Calculated properties

| formula | space group | system | theory | remark | energy of formation [eV] |
|---|---|---|---|---|---|
| LiCr3O8 | Pnnm | neutral O vacancy (site 1 of 3), 48-atom cell, from the pure elements | r²SCAN | not the ground state; doubtful | 3.94 |